Crystal, Space group, System, Method, Calculated energy of the lowest unoccupied state relative to the highest occupied state [eV]
HgZnSe2, P3m1, "Cd substituting for Zn (site 4 of 4), 1 in 12", r²SCAN, 0.028